First-principles data

According to DFT-r2SCAN, La8Ir3PtAu4 [R-3m] has a La 5d partial density of states at the Fermi level per eV per La atom of 0.58, a La 4f partial density of states at the Fermi level per eV per La atom of 0.072, an Ir 5d partial density of states at the Fermi level per eV per Ir atom of 0.088, a Pt 5d partial density of states at the Fermi level per eV per Pt atom of 0.054 and an Au 5d partial density of states at the Fermi level per eV per Au atom of 0.029. At the DFT-r2SCAN level, ScMg2Pt [Cmcm] shows a Sc 3d partial density of states at the Fermi level per eV per Sc atom of 0.93 and a Pt 5d partial density of states at the Fermi level per eV per Pt atom of 0.13. At the DFT-r2SCAN level, Hf6RuSn2 [P-62m] shows a Hf 5d partial density of states at the Fermi level per eV per Hf atom of 0.92, a Ru 4d partial density of states at the Fermi level per eV per Ru atom of 0.63, a Sn 5s partial density of states at the Fermi level per eV per Sn atom of 0.013 and a Sn 5p partial density of states at the Fermi level per eV per Sn atom of 0.16. At the DFT-r2SCAN level, LiLuSn [P6₃mc] shows a Lu 5d partial density of states at the Fermi level per eV per Lu atom of 0.38, a Lu 4f partial density of states at the Fermi level per eV per Lu atom of 0.00, a Sn 5s partial density of states at the Fermi level per eV per Sn atom of 0.003 and a Sn 5p partial density of states at the Fermi level per eV per Sn atom of 0.090. According to DFT-r2SCAN, Y₃Ga₃AlGe₂ [P-62m] has an Y 4d partial density of states at the Fermi level per eV per Y atom of 0.54, a Ga 4s partial density of states at the Fermi level per eV per Ga atom of 0.091, a Ga 4p partial density of states at the Fermi level per eV per Ga atom of 0.17, an Al 3p partial density of states at the Fermi level per eV per Al atom of 0.16, a Ge 4s partial density of states at the Fermi level per eV per Ge atom of 0.047 and a Ge 4p partial density of states at the Fermi level per eV per Ge atom of 0.12. According to DFT-r2SCAN, Fe₄NiPt [Pmmm] has a Fe 3d partial density of states at the Fermi level per eV per Fe atom of 0.52, a Ni 3d partial density of states at the Fermi level per eV per Ni atom of 0.42 and a Pt 5d partial density of states at the Fermi level per eV per Pt atom of 0.26. At the DFT-r2SCAN level, Sc₂Pd₄CuSn [R-3m] shows a Sc 3d partial density of states at the Fermi level per eV per Sc atom of 0.57, a Pd 4d partial density of states at the Fermi level per eV per Pd atom of 0.19, a Cu 3d partial density of states at the Fermi level per eV per Cu atom of 0.094, a Sn 5s partial density of states at the Fermi level per eV per Sn atom of 0.028 and a Sn 5p partial density of states at the Fermi level per eV per Sn atom of 0.50. At the DFT-r2SCAN level, SrSc₂S₃ [P-3m1] shows a Sr 4d partial density of states at the Fermi level per eV per Sr atom of 0.20, a Sc 3d partial density of states at the Fermi level per eV per Sc atom of 0.89 and a S 3p partial density of states at the Fermi level per eV per S atom of 0.038. At the DFT-r2SCAN level, ScZrTi [P-6m2] shows a Sc 3d partial density of states at the Fermi level per eV per Sc atom of 0.63, a Zr 4d partial density of states at the Fermi level per eV per Zr atom of 0.73 and a Ti 3d partial density of states at the Fermi level per eV per Ti atom of 1.05. At the DFT-r2SCAN level, Ti₃PdO [Pm-3m] shows a Ti 3d partial density of states at the Fermi level per eV per Ti atom of 1.09, a Pd 4d partial density of states at the Fermi level per eV per Pd atom of 0.28 and an O 2p partial density of states at the Fermi level per eV per O atom of 0.029. At the DFT-r2SCAN level, CeRuIn [C2/m] shows a Ce 5d partial density of states at the Fermi level per eV per Ce atom of 0.41, a Ce 4f partial density of states at the Fermi level per eV per Ce atom of 0.77, a Ru 4d partial density of states at the Fermi level per eV per Ru atom of 0.30, an In 5s partial density of states at the Fermi level per eV per In atom of 0.038 and an In 5p partial density of states at the Fermi level per eV per In atom of 0.35. According to DFT-r2SCAN, PaSiB [P-6m2] has a Pa 6d partial density of states at the Fermi level per eV per Pa atom of 0.20, a Pa 5f partial density of states at the Fermi level per eV per Pa atom of 0.90, a Si 3p partial density of states at the Fermi level per eV per Si atom of 0.045 and a B 2p partial density of states at the Fermi level per eV per B atom of 0.075. According to DFT-r2SCAN, Mg₂Ni₂In [C2/c] has a Ni 3d partial density of states at the Fermi level per eV per Ni atom of 0.41, an In 5s partial density of states at the Fermi level per eV per In atom of 0.051 and an In 5p partial density of states at the Fermi level per eV per In atom of 0.44. According to DFT-r2SCAN, BaZnIn2Sn [I4mm] has a Ba 5d partial density of states at the Fermi level per eV per Ba atom of 0.19, a Zn 3d partial density of states at the Fermi level per eV per Zn atom of 0.004, an In 5s partial density of states at the Fermi level per eV per In atom of 0.059, an In 5p partial density of states at the Fermi level per eV per In atom of 0.21, a Sn 5s partial density of states at the Fermi level per eV per Sn atom of 0.009 and a Sn 5p partial density of states at the Fermi level per eV per Sn atom of 0.22. According to DFT-r2SCAN, Sc₂RuAl₃ [R-3m] has a Sc 3d partial density of states at the Fermi level per eV per Sc atom of 0.86, a Ru 4d partial density of states at the Fermi level per eV per Ru atom of 0.92 and an Al 3p partial density of states at the Fermi level per eV per Al atom of 0.28. At the DFT-r2SCAN level, CaNi4Ge [Cmmm] shows a Ca 3d partial density of states at the Fermi level per eV per Ca atom of 0.16, a Ni 3d partial density of states at the Fermi level per eV per Ni atom of 0.61, a Ge 4s partial density of states at the Fermi level per eV per Ge atom of 0.026 and a Ge 4p partial density of states at the Fermi level per eV per Ge atom of 0.35. According to DFT-r2SCAN, Ni₆Pd₅Pt [Immm] has a Ni 3d partial density of states at the Fermi level per eV per Ni atom of 1.65, a Pd 4d partial density of states at the Fermi level per eV per Pd atom of 0.61 and a Pt 5d partial density of states at the Fermi level per eV per Pt atom of 0.60. At the DFT-r2SCAN level, Ti₂Nb₆Rh [C2/m] shows a Ti 3d partial density of states at the Fermi level per eV per Ti atom of 1.40, a Nb 4d partial density of states at the Fermi level per eV per Nb atom of 0.98 and a Rh 4d partial density of states at the Fermi level per eV per Rh atom of 0.35. According to DFT-r2SCAN, ZrPdSi [P2₁/m] has a Zr 4d partial density of states at the Fermi level per eV per Zr atom of 0.55, a Pd 4d partial density of states at the Fermi level per eV per Pd atom of 0.15 and a Si 3p partial density of states at the Fermi level per eV per Si atom of 0.12. According to DFT-r2SCAN, LaIr₂In₇ [I4/mmm] has a La 5d partial density of states at the Fermi level per eV per La atom of 0.64, a La 4f partial density of states at the Fermi level per eV per La atom of 0.098, an Ir 5d partial density of states at the Fermi level per eV per Ir atom of 0.66, an In 5s partial density of states at the Fermi level per eV per In atom of 0.052 and an In 5p partial density of states at the Fermi level per eV per In atom of 0.36. At the DFT-r2SCAN level, YNiC [P4₂/mmc] shows an Y 4d partial density of states at the Fermi level per eV per Y atom of 0.24, a Ni 3d partial density of states at the Fermi level per eV per Ni atom of 0.49 and a C 2p partial density of states at the Fermi level per eV per C atom of 0.28. At the DFT-r2SCAN level, Zr₃Ru₃SiP₂ [P-62m] shows a Zr 4d partial density of states at the Fermi level per eV per Zr atom of 0.62, a Ru 4d partial density of states at the Fermi level per eV per Ru atom of 0.54, a Si 3p partial density of states at the Fermi level per eV per Si atom of 0.25 and a P 3p partial density of states at the Fermi level per eV per P atom of 0.088. According to DFT-r2SCAN, BaIr₂Ge₂ [P2₁/c] has a Ba 5d partial density of states at the Fermi level per eV per Ba atom of 0.31, an Ir 5d partial density of states at the Fermi level per eV per Ir atom of 0.34, a Ge 4s partial density of states at the Fermi level per eV per Ge atom of 0.033 and a Ge 4p partial density of states at the Fermi level per eV per Ge atom of 0.22. According to DFT-r2SCAN, CaMg2Ga10 [Fmmm] has a Ca 3d partial density of states at the Fermi level per eV per Ca atom of 0.27, a Ga 4s partial density of states at the Fermi level per eV per Ga atom of 0.12 and a Ga 4p partial density of states at the Fermi level per eV per Ga atom of 0.29.